crystal & space group & theory & remark & ΔE$_{mix}$ vs. P6322 SiO$_2$ and P6322 SnO$_2$ [meV/atom] \\
\hline
trigonal ordered Sn$_{0.75}$Si$_{0.25}$O$_2$ & P3, No. 143 & r²SCAN-L & doubtful: the cell and its end members may not have kept one structure & 11.90 \\